HSE06 gives S2 Se5 Te1 Zn8 [No. 6] (remark: doubtful: it includes the strain energy of another functional's geometry) an alloy formation enthalpy from the R3m parent compounds Zn4STe3 and Zn4SSe3 of 8.826 meV atom⁻¹.